Crystal, Symmetry, Functional, Shear modulus of elasticity [GPa], Tensile modulus [GPa]
Mn9Au2Al5, #99, DFT (r2SCAN), 54, 129
Hf13Mo3N16, #156, DFT (r2SCAN), 167, 418
Fe4CoAs4, #87, DFT (r2SCAN), 27, 72
ScPSe, Pnma, DFT (r2SCAN), 52, 129
BaCu2Si2, #139, DFT (r2SCAN), 48, 121
K8FeSb7S16, #5, r2SCAN+rVV10, 9, 23
MoO3, #19, DFT (r2SCAN), 35, 83
Zr3Al2, #136, DFT (r2SCAN), 69, 172
δ-WO3, -, r2SCAN+rVV10, 39, 91
TlHf2S4, #62, DFT (r2SCAN), 37, 95
ScPt3, R-3m, DFT (r2SCAN), 87, 229
Pb2LuTaO6, #146, r2SCAN+rVV10, 47, 125